## orthorhombic Sc4NS2 (No. 65)
r²SCAN results
interband imaginary permittivity ε″ at 0.5 eV: 36
interband imaginary permittivity ε″ at 0.75 eV: 30
interband imaginary permittivity ε″ at 1 eV: 30
interband imaginary permittivity ε″ at 1.25 eV: 18
interband imaginary permittivity ε″ at 1.5 eV: 15
interband imaginary permittivity ε″ at 2 eV: 9.7

## triclinic C12H15ClN4O3 (No. 2)
r²SCAN+rVV10 results
shortest H–O distance: 0.98 Å
shortest H–N distance: 1.02 Å
shortest C–H distance: 1.08 Å
shortest C–O distance: 1.25 Å
shortest C–N distance: 1.29 Å
NN C–C separation: 1.37 Å

## Pd5In2Bi (I4/mmm)
r²SCAN results
crystallographic density D_x: 11.5 g/cm³

## monoclinic CaBa2Sb2 (No. 14)
r²SCAN+rVV10 results
stiffness coefficient c11: 45.3 GPa
stiffness coefficient c12: 23.9 GPa
stiffness coefficient c13: 15.0 GPa
stiffness coefficient c22: 39.3 GPa
stiffness coefficient c23: 21.7 GPa
stiffness coefficient c33: 51.7 GPa

## orthorhombic ReAg3Br8 (No. 21)
r²SCAN+rVV10 results
DOS(E_F) (with SOC): 0.41 per eV per atom

## monoclinic IrLaF7 (No. 14)
HSE06 results
calculated smallest direct gap: 2.24 eV

## K4LiPu3O8 (R-3m)
r²SCAN results
calculated E_g: 0.00 eV

## triclinic C5H6N2O5 (No. 2)
r²SCAN+rVV10 results
compression modulus: 22 GPa

## monoclinic PdFeTi6 (No. 12)
r²SCAN results
bare Drude plasma energy: 2.70 eV
unscreened plasma energy (minimum over polarisation directions): 2.36 eV
position of the lowest plasmon resonance: 12.69 eV
plasmonic figure of merit −ε′/ε″ at 633 nm: 0.01
α_s (opaque sample): 40 %
fraction of daylight transmitted by a 10-nm-thick film: 17 %

## tetragonal HgBa2Te2F2 (No. 115)
r²SCAN+rVV10 shifted to the HSE06 gap results
static index of refraction (electronic only): 2.46
electronic contribution to the dielectric constant: 6.07
real part of the complex refractive index at 589 nm: 2.79
birefringence in the long-wavelength limit: 0.100
double refraction for 589 nm light: 0.223
absorption threshold for vertical transitions at α = 1 μm⁻¹: 1.98 eV

## orthorhombic Ga6AgCu6 (No. 71)
r²SCAN results
C_abs/V of a small sphere in water (400–700 nm): 11 μm²/μm³
C_abs/V of a small sphere in water (700–1350 nm): 2.5 μm²/μm³

## MgB4O7 (Cmcm)
HSE06 results
calculated smallest direct gap: 9.06 eV
calculated electronic band gap E_g with SOC included: 8.93 eV

## orthorhombic InAuPt (No. 26)
r²SCAN results
cell volume per atom: 20.9 Å³ per atom

## tetragonal Bi4InAg3Sr2 (No. 115)
r²SCAN+rVV10 results
DOS(E_F) (with SOC): 0.27 per eV per atom

## HfRh3Ge2 (P63/mmc)
r²SCAN results
worst-axis ρ_0λ: 51.8 ×10⁻¹⁶ Ω m²

## orthorhombic IrY2B6 (No. 55)
r²SCAN results
interband imaginary permittivity ε″ at 0.5 eV: 39
interband imaginary permittivity ε″ at 0.75 eV: 26
interband imaginary permittivity ε″ at 1 eV: 19
interband imaginary permittivity ε″ at 1.25 eV: 9.5
interband imaginary permittivity ε″ at 1.5 eV: 10
interband imaginary permittivity ε″ at 2 eV: 14